Relaxed structures from a DFT study of the aqueous oxidation of the Si-C bond of Si(OH)2F-CH3 (a cluster model of a low-k organosilicate) by peracetic acid; 3 further explicit waters, multistep oxidation

They can include metastable forms and fragments. Learned potentials proposed many of the starting structures.

The reactants' complex (3 C, 1 F, 15 H, 8 O and 1 Si atoms, singlet), relaxed in B3LYP-D4 in a continuum of water:
28
pbc="F F F"
O -0.252 -1.783 -0.262
Si -0.875 -1.216 -1.674
O -0.301 0.258 -2.05
F -0.361 -2.241 -2.833
C -2.706 -1.252 -1.632
O -0.981 -0.482 1.951
O -1.48 0.657 1.245
C -0.568 1.645 1.103
C -1.163 2.812 0.38
O 0.574 1.567 1.509
O 2.14 -0.498 2.612
O 2.354 -1.591 0.159
O 2.097 0.904 -1.042
H 0.743 -1.803 -0.139
H 0.599 0.535 -1.717
H -3.121 -0.888 -2.585
H -3.071 -2.278 -1.463
H -3.082 -0.609 -0.822
H -0.717 -1.073 1.184
H -1.137 3.682 1.053
H -0.527 3.033 -0.49
H -2.192 2.617 0.057
H 2.927 -0.012 2.902
H 1.509 0.194 2.315
H 2.978 -2.328 0.068
H 2.398 -1.288 1.105
H 1.858 1.414 -0.25
H 2.357 0.025 -0.684

The products' complex (3 C, 1 F, 15 H, 8 O and 1 Si atoms, singlet), relaxed in B3LYP-D4 in a continuum of water:
28
pbc="F F F"
O 2.104 -1.92 1.155
Si 0.943 -1.272 2.069
O -0.504 -1.986 2.042
F 1.446 -1.461 3.586
C -0.266 1.185 2.001
O 0.857 0.329 1.742
O 0.032 2.04 -1.442
C -0.785 1.029 -1.61
C -2.205 1.408 -1.903
O -0.42 -0.148 -1.502
O -1.917 -2.034 -0.197
O 2.09 -1.213 -1.407
O 2.301 1.406 -0.359
H 2.129 -1.716 0.178
H -1.053 -2.004 1.203
H -0.546 1.151 3.065
H 0.028 2.209 1.737
H -1.127 0.884 1.386
H 1.915 1.049 0.474
H -2.714 1.561 -0.936
H -2.714 0.599 -2.441
H -2.255 2.35 -2.466
H -2.821 -1.712 -0.059
H -1.484 -1.352 -0.762
H 2.232 -1.881 -2.095
H 0.95 1.753 -1.089
H 2.607 0.605 -0.827
H 1.178 -0.859 -1.543

An intermediate (3 C, 1 F, 15 H, 8 O and 1 Si atoms, singlet), relaxed in B3LYP-D4 in a continuum of water:
28
pbc="F F F"
O 1.611 -0.487 0.973
Si 0.899 1.043 1.146
O -0.554 1.206 2.002
F 1.797 1.298 2.62
C 1.679 2.524 0.317
O -0.254 0.604 -0.235
O 0.499 0.464 -1.443
C -0.065 -0.345 -2.333
C 0.724 -0.397 -3.606
O -1.107 -0.962 -2.143
O -2.907 -0.001 1.621
O -2.112 -1.865 0.094
O 0.056 -2.685 1.132
H 2.347 -0.627 1.588
H -0.421 1.409 2.939
H 2.77 2.383 0.238
H 1.519 3.414 0.948
H 1.285 2.736 -0.686
H -0.016 -2.909 2.072
H 1.645 0.195 -3.544
H 0.089 -0.014 -4.42
H 0.961 -1.448 -3.826
H -2.063 0.511 1.759
H -3.518 0.61 1.18
H -2.481 -1.107 0.699
H -1.265 -2.237 0.563
H 0.648 -1.884 1.091
H -1.763 -1.428 -0.745

An intermediate (3 C, 1 F, 15 H, 8 O and 1 Si atoms, singlet), relaxed in B3LYP-D4 in a continuum of water:
28
pbc="F F F"
O 1.818 -0.646 0.536
Si 0.1 -1.139 1.222
O 0.612 -2.7 0.942
F -1.481 -1.604 1.585
C 0.46 -0.214 2.793
O -0.392 -0.184 -0.161
O -1.773 0.188 -0.23
C -1.918 1.528 -0.313
C -3.363 1.887 -0.478
O -0.991 2.311 -0.271
O 0.531 -0.4 -2.799
O 2.638 -1.739 -1.708
O 1.782 1.946 0.056
H 2.15 -1.129 -0.286
H -0.067 -3.371 1.105
H -0.393 -0.226 3.486
H 1.332 -0.656 3.301
H 0.714 0.834 2.571
H 1.901 0.34 0.344
H -3.495 2.298 -1.491
H -4.022 1.022 -0.344
H -3.611 2.676 0.247
H 0.134 -0.302 -1.907
H -0.121 -0.901 -3.312
H 1.906 -1.361 -2.257
H 2.519 -2.701 -1.745
H 2.211 2.193 -0.778
H 0.818 2.048 -0.11

A reactant or product on its own (1 C, 1 F, 5 H, 3 O and 1 Si atoms, singlet), relaxed in B3LYP-D4 in a continuum of water:
11
pbc="F F F"
C -1.553 0.528 0.427
O -0.635 -0.574 0.392
Si 0.88 -0.547 -0.174
O 1.876 0.485 0.584
O 1.025 -0.14 -1.738
F 1.381 -2.058 0.046
H -1.777 0.877 -0.593
H -1.138 1.362 1.014
H -2.479 0.179 0.901
H 1.908 0.501 1.553
H 0.512 -0.614 -2.411
